Within ωB97M-V//ωB97X-D3(BJ), gaseous LaBr2(NH2) (name: amidodibromolanthanum) is found to have a La(6s) character of the attached electron's orbital at the anion's equilibrium geometry of 45 %, a La(5d) character of the attached electron's orbital at the anion's equilibrium geometry of 37 %, a proportion of the added electron's orbital lying outside the occupied shells of the free atoms at the optimized anion geometry of 16 % and an RMS radius of the excess-electron orbital in the relaxed anion of 2.5 Å.